Simulation summary

r2SCAN on HSE06 geometries predicts that a beryllium atom occupying a zirconium lattice site in m-ZrO2 (charge -1, spin 1/2, about C1 symmetry, nucleus: Zr with 7 O at 2.05 to 2.21 Å, 2.2 Å from the atom with the most spin) (remark: this charge is never the stable one; the isotropic part lacks core polarization; in a test radical the isotropic part was over 25% off the all-electron value) has an axial ⁹¹Zr hyperfine coupling b (A∥ = a + 2b) of -0.82 MHz.

PBEsol on HSE06 geometries gives the nitrogen-fluorine pair (N_O–F_O) in ZrHfO4 (Pc, no. 7) (polar orthorhombic phase, Hf and Zr in alternate (001) planes, charge -1, spin 1/2, on the O site with 1 Hf and 2 Zr at a mean 2.11 Å and the O site with 2 Hf and 2 Zr at a mean 2.19 Å, about C1 symmetry, nucleus: Zr with 6 O at 2.11 to 2.41 Å and 1 F at 2.17 Å, with the most spin) (remark: hardly checked against measurements for such a metal; the orbital term is left out, and may be large; the isotropic part lacks core polarization) an axial ⁹¹Zr hyperfine coupling b (A∥ = a + 2b) of -11.1 MHz.